Task: estimate the r2SCAN result for C at the Rh(111)/TiN(111) coincidence interface with Ti-terminated TiN (1 solute per 1.00 nm², 16:13 surface unit cell match, twist angle 13.9°, TiN strain -0.4% and -0.4%) (remark: not checked against measurements; an idealized interface, with no sites tried inside the TiN; the conductor would break within itself first).
Answer: free-surface segregation energy from an interstitial site in bulk Rh (negative if bound) (solute on the TiN fracture surface) -0.99 eV

Task: estimate the B2GP-PLYP-D3(BJ)//ωB97X-D3(BJ) result for the gas-phase dissociation LaO(OH) → La(OH) + O (remark: not checked against measurements).
Answer: bond dissociation energy at 0 K 7.12 eV

Q: What does ωB97M-V//ωB97X-D3(BJ) give for the gas-phase dissociative ionization e⁻ + InH2Ph → InH2⁺ + Ph + 2 e⁻ (remark: not checked against measurements)?
A: The thermochemical threshold energy at 0 K is 9.88 eV.

Task: estimate the ωB97M-V//ωB97X-D3(BJ) result for Cl-atom loss on electron ionization of gaseous AsClBr2 (products: AsBr2⁺ + Cl + 2 e⁻) (remark: not checked against measurements).
Answer: thermochemical threshold energy at 0 K 11.50 eV

Q: What does HSE06 ΔSCF on r2SCAN+rVV10 geometries give for a C atom (in C8H11O2Si; bonded to H and 2 C; one of 5 alike) of the adsorbed product of the step O-H* + SiPh(OMe)3 → O-SiPh(OMe)2* + MeOH on hydroxylated α-Al2O3(0001) slab carrying 15.3 bridging OH groups per square nanometer of surface (surface coverage 0.73 nm⁻²) (remark: not checked against measurements; the product may have lower forms)?
A: The core-level C 1s binding-energy shift (relative to C bonded to H and 2 C in gaseous SiPh(OMe)3, 1.39 and 1.40 Å from its heavy neighbours) is -0.71 eV.

Q: What does PBEsol on r2SCAN+rVV10 geometries give for a short-circuited metal-insulator-metal stack (metal: Pt(111), insulator: wurtzite Al0.86Sc0.14N(0001)) (MFM stack with abrupt interfaces, single-domain FE of 8 cation layers, lower-fraction cation in ordered zigzag chains, FCC platinum strained to the FE lattice) (remark: not checked against measurements)?
A: The out-of-plane electric field in the film (negative if it opposes the polarization) is 1.2 MV/cm.

Q: What does LAK on r2SCAN geometries give for an In atom (neighbours O at 2.13, 2.19, 2.22, 2.23, 2.23 and 2.29 Å; nearest metal Ga at 3.09 Å; 4.83 Å from the defect) at an O vacancy (charge +1; the missing O was bonded to 1 In and 2 Ga; nearest metals Ga at 1.7 Å, Ga at 1.7 Å, In at 2.6 Å, In at 3.6 Å and In at 3.9 Å) in amorphous In-Ga-O with In:Ga = 1:1 (remark: not checked against measurements; a learned potential made the glass; the isotropic part lacks core polarization; this form is never the stable one in HSE06)?
A: The isotropic ¹¹⁵In hyperfine coupling is 52.2 MHz, the principal ¹¹⁵In hyperfine value (smallest in size) is 50.2 MHz, the principal ¹¹⁵In hyperfine value (middle in size) is 50.6 MHz and the principal ¹¹⁵In hyperfine value (largest in size) is 55.7 MHz.

Q: What does transition-state theory on HSE06-D3(BJ)//r2SCAN+rVV10 with a ωB97M-V cluster correction give for the etch step (*Ge)2(*GeH)Si(OH) + HF(g) + HF(g) → (*Ge)2(*GeH)SiF + HF(g) + H2O(g) (HF replacing OH, with a second HF as the proton's relay) on Si0.5Ge0.5(100), with OH on each dimer's Si and H on its Ge, on alternate sides of the row (at the Si that starts bonded to O at 1.66, Ge at 2.39, Ge at 2.39 and Ge at 2.46 Å, whose 1.66 Å bond breaks, 1.22 nm² cell) (remark: r2SCAN+rVV10 missed its lab check on barriers; one random arrangement of the alloy)?
A: The log10 of the rate constant of crossing the barrier in s⁻¹ (from the adsorbed state, 25 °C) is -2.3, the log10 of the rate constant of crossing the barrier in s⁻¹ (from the adsorbed state, 250 °C) is 3.7 and the log10 of the rate constant of crossing the barrier in s⁻¹ (from the adsorbed state, 600 °C) is 6.8.